Simulation summary

tin-doped Si₃Ge (P-4m2) containing 2.5×10²⁰ cm⁻³ of substitutional Sn_Si (0.694% of that sublattice) (ordered alloy, periodic array of neutral dopants, site beside 2 Si and 2 Ge, at the undoped r2SCAN lattice, a competing form, moved to the site beside 4 Si, site symmetry -42m) was studied in r2SCAN (remark: not checked against measurements), where its energy relative to the preferred form with site symmetry mm2 equals 0.09 eV, its avg. NN bond length at the Sn atom equals 2.536 Å and its displacement of the Sn atom from its ideal lattice site equals 0.00 Å. Within r2SCAN, gallium-doped Si₃Ge (P-4m2) containing 7.5×10²⁰ cm⁻³ of substitutional Ga_Si (2.08% of that sublattice) (ordered alloy, periodic array of neutral dopants, site beside 2 Si and 2 Ge, at the undoped r2SCAN lattice, a competing form, moved to the site beside 4 Si, site symmetry -42m) (remark: not checked against measurements) is found to have an energy relative to the preferred form with site symmetry mm2 of 0.12 eV, an avg. NN bond length at the Ga atom of 2.385 Å and a displacement of the Ga atom from its ideal lattice site of 0.00 Å. Within r2SCAN, indium-doped Si₃Ge (P-4m2) containing 3.8×10²⁰ cm⁻³ of substitutional In_Si (1.04% of that sublattice) (ordered alloy, periodic array of neutral dopants, site beside 2 Si and 2 Ge, at the undoped r2SCAN lattice, a competing form, moved to the site beside 4 Si, site symmetry -42m) (remark: not checked against measurements) is found to have an energy relative to the preferred form with site symmetry mm2 of 0.18 eV, an avg. NN bond length at the In atom of 2.516 Å and a displacement of the In atom from its ideal lattice site of 0.00 Å. aluminum-doped Si₃Ge (P-4m2) containing 3.8×10²⁰ cm⁻³ of substitutional Al_Si (1.04% of that sublattice) (ordered alloy, periodic array of neutral dopants, site beside 2 Si and 2 Ge, at the undoped r2SCAN lattice, a competing form, moved to the site beside 4 Si, site symmetry -42m) was studied in r2SCAN (remark: not checked against measurements), where its energy relative to the preferred form with site symmetry mm2 equals 0.18 eV, its avg. NN bond length at the Al atom equals 2.415 Å and its displacement of the Al atom from its ideal lattice site equals 0.00 Å.